LaRhPoO6 (P312) / GGA-PBEsol (remark: doubtful) / static permittivity: 22.9
KInMo2O8 (P-3m1) / GGA-PBEsol / static permittivity: 7.3